Simulation summary

When GaRuO4 [P2/c] is calculated with r2SCAN, the elastic shear modulus is 106 GPa and the elastic modulus is 274 GPa.